1. Li3AcP2 (space group P-3m1): PET-OMat-S (machine-learned potential) bulk modulus 53 GPa
2. SrCaTi2O6 (space group I-42m): GGA-PBEsol calculated smallest direct gap 2.245 eV
3. PdAu4Ag4 (space group I4/mmm), (001) slab, 8.0 Å film: HSE calculated band gap 0.00 eV
4. Sc4RuZnGa2 (space group R-3m), Ir substituting for Ru, 1 in 4: HSE density of states within about 0.4 eV of the Fermi level 0.349 states/eV per atom
5. V5S4 (space group I4/m), Sb substitutional on vanadium (12-fold site), 1 in 15: r²SCAN substitution energy 4.86 eV
6. SrCa5Se6 (space group C2/m), As substitutional on Se (site 1 of 2), 1 in 18: HLE17 net spin moment of the cell 1 μB
7. SnGe11 (space group R3): DFT-LDA density of states within about 0.4 eV of the Fermi level 0.058 states/eV per atom
8. Al3In3P2As3Sb (space group Pmm2): PET-OMAD-S (machine-learned potential) longitudinal speed of sound in a polycrystal 4.686 km/s, transverse speed of sound in a polycrystal 2.531 km/s, elastic Debye temperature 286.1 K
9. CaPtZnAl2 (space group I4mm), (100) surface, 6.2 Å film: r²SCAN mean distance to the nearest neighbour 2.596 Å, distance between the film's outermost nuclei 4.115 Å, shortest distance between two atoms 2.411 Å
10. CaPtIn5 (space group P4/mmm), Cd substituting for In (11-fold site), 1 in 20: r2SCAN+SOC density of states within about 0.4 eV of the Fermi level 0.307 states/eV per atom
11. Y4GeSnSe2 (space group I-4m2), neutral vacancy on the Ge sublattice, 32-atom cell: mBEEF density of states within about 0.4 eV of the Fermi level 0.253 states/eV per atom
12. BaMoF6, (11-20) film, about 11 Å thick (on the ordered crystal's own axes), with Br for the outermost F: r²SCAN largest spin moment on one atom 1.320 μB
13. HfAuAg (space group P4/mmm): GGA-PBEsol (remark: without LO-TO splitting) highest zone-center phonon 162 cm⁻¹
14. La4SbSe2S (space group Imma): PET-OMat-S (machine-learned potential) bulk modulus 64 GPa
15. TiRuRhAl (space group F-43m), (110) surface, 10.6 Å film: GGA-PBEsol density of states within about 0.2 eV of the Fermi level 0.515 states/eV per atom
16. Hf3WAl8 (space group R3m), Sn substitutional on Al (site 2 of 4), 1 in 32: GGA-PBEsol substitution energy 1.37 eV
17. ZrPd4Zn5 (space group P4/mmm), (110) surface, 6.5 Å film: MACE-MPA-0 (machine-learned potential) surface energy 1.22 J/m²
18. Ca2MgAu (space group P4/mmm), (110) surface, 5.1 Å film: GGA-PBEsol work function 2.76 eV
19. SrMg2Zn2In2 (space group R-3m), (11-20) slab, 6.9 Å film: r2SCAN+D3(BJ)+SOC work function 3.79 eV
20. MgYPt4Al2 (space group R-3m), (11-20) slab, 4.3 Å film: GGA-PBEsol work function 4.27 eV
21. In2GaAlAs4 (space group Pm), Te substitutional on As (next to 1 Ga and 3 In), 1 in 16: GGA-PBEsol substitution energy 0.60 eV
22. Co2PtPd (space group P4/nmm): EAM (force field) lowest optical phonon at the zone centre (negative if imaginary) 53.48 cm⁻¹
23. Ta2NbIn2Se6 (space group R32): GGA-PBEsol bulk modulus 55 GPa
24. LaGa2Si2 (space group P-3m1): DFT-LDA density of states within about 0.2 eV of the Fermi level 0.381 states/eV per atom